First-principles data

coherent epitaxial film of Al₀.₂₅Ga₀.₇₅N on the (0001) surface of GaN, Ga atom (bonded to 3 N at 1.86 to 1.87 Å; 2.4 Å from the defect's centre; 6.0 Å into the GaN from the interface at the Ga face (0001) of GaN) at an N vacancy (charge +3; 6.2 Å into the GaN from the interface at the N face (000-1) of GaN) in a stack / PBEsol ΔSCF on HSE06 geometries (remark: atoms' shifts narrowly missed their lab check; one small model of the interface; the alloy is an ordered stand-in; a final state kept from drawing electrons into an empty level) / Ga 2p XPS chemical shift relative to the average binding energy inside defect-free GaN 1.70 eV / ΔE_init(Ga 2p) relative to the mean binding energy inside defect-free GaN 1.92 eV / Ga 2p final-state shift vs. the average peak position in the interior of the pristine GaN -0.22 eV
amorphous In-Ga oxide (In:Ga = 1:5), Ga atom (neighbours O at 1.87, 1.87 and 1.91 Å; H at 1.62 Å; nearest metal Ga at 2.98 Å; 1.62 Å from the defect) at an O vacancy holding one H (charge -1; as H on metal; the missing O was bonded to 3 Ga; nearest metals Ga at 1.8 Å, Ga at 1.8 Å, Ga at 2.6 Å, Ga at 3.4 Å and Ga at 3.5 Å) / r2SCAN ΔSCF (remark: not checked against measurements; a learned potential made the glass; metals trap two of the electrons, and in HSE06 such forms are almost never as stable as charge +1; includes a lasting rearrangement of the glass; without the cell's charged background, about 0.2 eV higher per unit of positive charge) / Ga 2p core-level binding energy shift relative to the Ga average in the defect-free film 0.54 eV
amorphous Ga-Zn oxide (Ga:Zn = 5:1), Ga atom (neighbours O at 1.88, 1.90, 1.94, 1.96 and 2.05 Å; nearest metal Ga at 2.92 Å), defect-free, quenched sample 7 / r2SCAN ΔSCF (remark: not checked against measurements; a learned potential made the glass) / Ga 2p core-level binding energy shift relative to the Ga average in the defect-free film 0.06 eV
zinc-blende GaAs in F-43m, C on As's site next to Si on Ga's site, charge 0, atom: Ga with 1 C at 2.10 Å and 3 As at 2.50 to 2.53 Å, 2.1 Å from the defect / PBEsol ΔSCF on r2SCAN geometries (remark: such values missed their lab check, which had only other elements; one k-point can split like atoms by about 0.3 eV) / Ga 2p core-level shift relative to the perfect crystal 0.02 eV
amorphous Ga-Zn-O with Ga:Zn = 2:1, Ga atom (neighbours O at 1.78, 1.85 and 1.86 Å; H at 1.57 Å; nearest metal Zn at 2.83 Å; 1.57 Å from the defect) at an O vacancy holding two H (charge 0; as two H on metals; the missing O was bonded to 2 Ga and 1 Zn; nearest metals Ga at 1.7 Å, Zn at 1.8 Å, Ga at 2.1 Å, Ga at 3.0 Å and Ga at 3.3 Å) / r2SCAN ΔSCF (remark: not checked against measurements; a learned potential made the glass) / Ga 2p core-level binding energy shift relative to the Ga average in the defect-free film -0.71 eV
a-Al₂O₃ on a-InGaZnO₄, Ga atom (bonded to 3 O at 1.79 to 1.83 Å and 1 F at 1.91 Å; bonded to the added F; 0.4 Å into the amorphous InGaZnO4 from the interface) at an O vacancy with added F (charge +1; 0.9 Å into the amorphous Al2O3 from the interface) in a stack / r2SCAN ΔSCF on HSE06 geometries (remark: atoms' shifts narrowly missed their lab check; one small model of the interface; includes a wider rearrangement of the stack; atoms move off their sites) / Ga 2p core-level shift relative to the same atom in the defect-free structure 0.53 eV
amorphous In-Ga oxide (In:Ga = 1:1), Ga atom (neighbours O at 1.81, 1.88 and 1.97 Å; H at 1.56 Å; nearest metal Ga at 2.77 Å; 1.56 Å from the defect) at an O vacancy holding one H (charge -1; as H on metal; the missing O was bonded to 1 In and 2 Ga; nearest metals Ga at 2.0 Å, Ga at 2.2 Å, In at 2.3 Å, In at 2.8 Å and In at 3.5 Å) / r2SCAN ΔSCF (remark: not checked against measurements; a learned potential made the glass; metals trap two of the electrons, and in HSE06 such forms are almost never as stable as charge +1; includes a lasting rearrangement of the glass; without the cell's charged background, about 0.2 eV higher per unit of positive charge) / Ga 2p core-level binding energy shift relative to the Ga average in the defect-free film 0.41 eV
amorphous In-Ga-Zn oxide (In:Ga:Zn = 1:3:6), Ga atom (neighbours O at 1.82, 1.83, 1.85 and 1.87 Å; nearest metal Zn at 3.05 Å), defect-free, quenched sample 6 / LAK ΔSCF on r2SCAN geometries (remark: not checked against measurements; a learned potential made the glass) / Ga 2p core-level binding energy shift relative to the Ga average in the defect-free film -0.30 eV
amorphous oxide with a metal composition of In:Ga:Zn = 1:4:1, Ga atom (neighbours O at 1.87, 1.87, 1.91 and 2.01 Å; H at 1.80 Å; nearest metal In at 2.95 Å; 1.8 Å from the defect) at interstitial H (charge -1; as H on metal; nearest metals Ga at 1.8 Å, In at 1.9 Å, Ga at 2.8 Å, Ga at 3.0 Å and Zn at 3.2 Å) / LAK ΔSCF on r2SCAN geometries (remark: not checked against measurements; a learned potential made the glass; usually not the lowest form at this charge; without the cell's charged background, about 0.2 eV higher per unit of positive charge) / Ga 2p core-level binding energy shift relative to the Ga average in the defect-free film -0.15 eV
amorphous oxide with a metal composition of In:Ga:Zn = 3:1:2, Ga atom (with a share of the trapped electrons; neighbours O at 1.87, 1.88 and 1.91 Å; nearest metal In at 2.73 Å; 2.6 Å from the defect) at interstitial H (charge -1; as a hydroxyl; nearest metals Ga at 2.6 Å, In at 2.7 Å, In at 2.7 Å, Zn at 2.8 Å and Zn at 2.8 Å) / LAK ΔSCF on r2SCAN geometries (remark: not checked against measurements; a learned potential made the glass; metals trap two of the electrons, and in HSE06 such forms are almost never as stable as charge +1; includes a lasting rearrangement of the glass; without the cell's charged background, about 0.2 eV higher per unit of positive charge) / Ga 2p core-level binding energy shift relative to the Ga average in the defect-free film -0.29 eV
HfO₂/GaN(0001), Ga atom (bonded to 3 N at 1.87 to 1.88 Å; 0.0 Å from the defect's centre; 1.2 Å into the GaN from the interface at the Ga face (0001) of GaN) at a Ga dangling bond (backed by three N) (charge +1; 1.2 Å into the GaN from the interface at the Ga face (0001) of GaN) in a stack / r2SCAN ΔSCF on HSE06 geometries (remark: atoms' shifts narrowly missed their lab check; one small model of the interface) / Ga 2p XPS chemical shift relative to the average binding energy inside defect-free GaN 1.29 eV
amorphous In-Ga-O with In:Ga = 1:2, Ga atom (neighbours O at 1.91, 1.97, 2.04, 2.09 and 2.34 Å; H at 1.65 Å; nearest metal Ga at 3.04 Å; 1.65 Å from the defect) at interstitial H (charge -1; as H on metal; nearest metals Ga at 1.7 Å, Ga at 1.9 Å, In at 3.3 Å, Ga at 3.4 Å and Ga at 3.4 Å) / r2SCAN ΔSCF (remark: not checked against measurements; a learned potential made the glass; usually not the lowest form at this charge; without the cell's charged background, about 0.2 eV higher per unit of positive charge) / Ga 2p core-level binding energy shift relative to the Ga average in the defect-free film -0.33 eV